CuI + Si₂Cl₆ → Cu(SiCl₃) + SiCl₃I (silylation, gas phase) was studied in transition-state theory with Eckart tunneling on ωB97M-V//ωB97X-D3(BJ) (remark: not checked against measurements), where its log10 k_HPL at 100 °C (k in cm³/molecule/s) equals -18.1, its log10 k_HPL at 200 °C (k in cm³/molecule/s) equals -17.4, its log10 k_HPL at 300 °C (k in cm³/molecule/s) equals -16.8 and its log10 k_HPL at 400 °C (k in cm³/molecule/s) equals -16.5.